DFT results

| Formula | Space group | System | measured | Method | Remark | Result |
|---|---|---|---|---|---|---|
| ordered InGa0.5Al0.5O3 | R3 | Zn-on-Al substitution, substitution level 1/4 | - | PET-OMat-S (machine-learned potential) | - | energy of substitution 4.67 eV |
| scheelite SrWO4 | I41/a | (001) surface, 8.9 Å film | - | HSE06@PBE | - | electron affinity (EA) 2.12 eV |
| ordered Ge0.5Sn0.25Si0.25O2 | P1 | - | - | DFT (PBE) | - | electron effective mass m* 0.63 m0 |
| rutile TiO2(101) surface | - | film thickness 7.4 Å | TiO2 (rutile, P42/mnm): mean surface energy 2.2 J/m² (anhydrous surface) | Buckingham (force field) | - | surface energy γ 1.85 J/m^2 |
| HgZnTe2 | R3m | (11-20) surface, 11.1 Å film | - | HSEsol | - | calculated band gap 1.56 eV |
| ordered InTe0.5Se0.5 | P63mc | 2D sheet, 3 monolayers | - | DFT-LDA | - | calculated band gap 0.42 eV |
| TiWMoNi | F-43m | - | - | DFT (PBE) | - | E_form -0.05 eV atom⁻¹ |
| Ga2AlPAs2(010) surface | Imm2 | film thickness 11.9 Å | - | DFT (PBEsol) | - | avg. NN distance r_NN 2.383 angstrom; slab thickness between the outermost nuclei 10.36 angstrom; min. internuclear distance 2.330 angstrom |
| B6N3As2P | P31m | - | - | PET-OMat-S (machine-learned potential) | - | B_0 187 GPa |
| Al2PAs | R3m | (11-20) surface, 6.0 Å film | - | MACE-MPA-0 (machine-learned potential) | - | surface energy γ 0.71 J/m^2 |
| Cu2As | P4/nmm | - | - | DFT (PBEsol) | - | N(E) within ~0.2 eV of E_F 0.323 states/eV per atom |
| LaCuAl3(100) surface | I4mm | film thickness 4.3 Å | - | r2SCAN meta-GGA | doubtful: it includes the strain energy of another functional's geometry | surface energy γ 1.37 J/m^2 |